DFT results

PBEsol run on MgY₃Sc₃Se₈ in #166, neutral vacant selenium site (5-fold site), 30-atom cell, from the pure elements finished: defect formation energy = 4.06 eV
LDA run on Sc₃Co₂Zn₃ in #189, neutral vacant zinc site, 24-atom cell, from the pure elements (remark: doubtful: it includes the strain energy of another functional's geometry) finished: defect formation energy = 1.51 eV
LDA run on Tl3SCl in C2/m, neutral Cl vacancy, 30-atom cell, from the pure elements (remark: doubtful: it includes the strain energy of another functional's geometry) finished: defect formation energy = 2.94 eV
r2SCAN+SOC run on La2Cu4Zn3Ga in P-4m2, neutral Ga interstitial, 30-atom cell, from the pure elements (remark: doubtful: it includes the strain energy of another functional's geometry) finished: defect formation energy = 0.40 eV
r2SCAN+D3(BJ) run on Zr₄MoIn₃ in #123, neutral molybdenum antisite on the zirconium site (12-fold site), 32-atom cell, from the pure elements finished: defect formation energy = 2.14 eV
r2SCAN+SOC run on ordered In₀.₃₇₅Al₀.₆₂₅P₀.₇₅Sb₀.₂₅ in #8, neutral antimony antisite on the indium site (site 3 of 3), 48-atom cell, from the pure elements (remark: doubtful: it includes the strain energy of another functional's geometry) finished: defect formation energy = 2.52 eV
r2SCAN run on Mg₂CuInSe₄ in #8, neutral vacant indium site, 32-atom cell, from the pure elements finished: defect formation energy = 3.26 eV
MACE-MPA-0 (machine-learned potential) run on ScZrSi in P4/nmm, neutral Sc vacancy, 24-atom cell, from the pure elements finished: defect formation energy = 3.13 eV